[r²SCAN] tetragonal HfSiO₄ [I4₁/amd], phosphorus on the silicon site, net spin 0 μB at charge +1 and 1 μB at charge 0 (remark: one charge is never the lowest (negative U); the carrier changes its orbital on the way; from an extrapolated curve; such barriers missed their lab check, and real ones can be far lower): classical capture barrier from the configuration-coordinate curves (electron capture at charge +1) = 0.57 eV, Marcus capture barrier (electron capture at charge +1) = 0.57 eV, Marcus capture barrier (hole capture at charge 0) = 0.73 eV
[scalar-relativistic r2SCAN] V–W pair (neutral atoms, isolated), lowest electronic state found, the interaction energy over the bare nuclei's repulsion (remark: not checked against measurements): screening function (0.3 Å apart) = 0.116, screening function (0.35 Å apart) = 0.0902, screening function (0.4 Å apart) = 0.0702, screening function (0.45 Å apart) = 0.0550, screening function (0.5 Å apart) = 0.0437, screening function (0.6 Å apart) = 0.0284